HSEsol gives Si2SnGe (Cc) (uniaxial [001] strain of +2%) (remark: without LO-TO splitting) a highest zone-center phonon frequency of 486 cm⁻¹. r2SCAN gives ScGe2 (Cmcm) (uniaxial [001] strain of +2.4%) a lattice constant a of 3.847 Å, a lattice constant b of 14.94 Å, a lattice constant c of 3.879 Å, a density of 5.666 g/cm³, a mean distance to the nearest neighbour of 2.705 Å and a shortest distance from Ge to its first shell of neighbours of 2.564 Å. LDA gives CdZnSr4P2As2 (Pm) a calculated smallest direct gap of 0.338 eV. rVV10 gives Sn2ZrHfSe8 (P-1) a volume of 26.7 Å³ per atom.